Simulation summary

## rutile nickel fluoride, neutral interstitial fluorine (F(i)), supercell size: 24 atoms
DFT (PBEsol) results
largest atomic shift in the host crystal: 0.531 Å

## orthorhombic PtPdGeSi (Pmc21, orthorhombic), neutral interstitial platinum (Pt(i)), supercell size: 32 atoms
DFT (r2SCAN) results
largest atomic shift in the host crystal: 0.368 Å